Computed values

Calculations on the (010) surface of Sn4Cu (No. 68) (6.0 Å film) with GGA-PBE yield a density of states within about 0.2 eV of the Fermi level of 0.555 states/eV per atom.